First-principles data

MoO2Br2 adsorbed on Mo(110) already carrying 7.1 CH3 adsorbates per square nanometre (surface cell area 1.12 nm²) was studied in RPBE//rev-vdW-DF2 (remark: the same calculation in rev-vdW-DF2 missed its lab check on clean surfaces), where its ΔE_ads (negative for stable adsorption) equals -0.48 eV. A C self-interstitial in 4H-SiC (4H polytype, charge -1, Cs symmetry, local vibrational mode: the 3rd highest of 4, mostly of atoms other than the defect's C) was studied in HSE06 at r2SCAN's lattice, where its harmonic wavenumber equals 1030 cm⁻¹. barium aluminum silicide (BaAl2Si2) [No. 139] (r2SCAN-relaxed structure) was studied in LAK, where its v_F (Fermi-surface average) equals 6.40 ×10⁵ m/s. An O atom (bonded to 2 In and 1 Zn; 2.90 Å from the defect) at an O vacancy holding two H (charge 0; as two H on metals; the missing O was bonded to 3 In and 1 Ga; nearest metals Ga at 1.9 Å, In at 2.3 Å, In at 2.6 Å, In at 2.6 Å and Ga at 3.3 Å) in amorphous 2:1:2 indium-gallium-zinc oxide was studied in LAK on r2SCAN geometries (remark: such values missed their lab check; a learned potential made the glass), where its nuclear quadrupole coupling constant C_Q of ¹⁷O equals 3.58 MHz. the loss of one I ligand from Al(CH3CH(CH3)O)I2* to form Al(CH3CH(CH3)O)I* + I* on γ-TiAl(110) (Al-terminated) was studied in optB88-vdW//rev-vdW-DF2 (remark: this method puts whole depositions too far uphill), where its surface reaction energy ΔE, each adsorbate in its own cell equals 0.17 eV. the reaction 2 NH2* → NH3* + NH* on N/Ti-terminated TiN(100) was studied in harmonic transition-state theory on optB88-vdW//rev-vdW-DF2 (remark: the same calculation in rev-vdW-DF2 missed its lab check on barriers), where its log10 of the forward rate constant in s⁻¹ at 200 °C, per site at unit coverages equals 7.8, its log10 of the forward rate constant in s⁻¹ at 300 °C, per site at unit coverages equals 8.8 and its log10 of the forward rate constant in s⁻¹ at 400 °C, per site at unit coverages equals 9.5. Within DD-PBE0, interstitial O in amorphous InGaZnO4 (cooling rate of 3 × 10¹² K/s) (E_F at the CBM, referenced to ½O2) (remark: a learned potential made the glass; not checked against measurements, and a related check on crystals missed) is found to have a root-mean-square deviation of the formation energy from its site average, charge 0 of 0.21 eV and a root-mean-square deviation of the formation energy from its site average, charge -2 of 0.29 eV. Within harmonic transition-state theory on r2SCAN+rVV10//rev-vdW-DF2, the conversion of adsorbed WO(OH) and adsorbed hydrogen into adsorbed WO and adsorbed H2O on W(110) (remark: the same calculation in rev-vdW-DF2 missed its lab check on barriers; the saddle is only one stage's, and another may be higher; DFT didn't follow the whole path) is found to have a log10 of the forward rate constant in s⁻¹ at 200 °C, per site at unit coverages of -15.3, a log10 of the forward rate constant in s⁻¹ at 300 °C, per site at unit coverages of -10.1, a log10 of the forward rate constant in s⁻¹ at 400 °C, per site at unit coverages of -6.5 and a log10 k_b (s⁻¹ per site, unit coverages) at 300 °C of 9.7.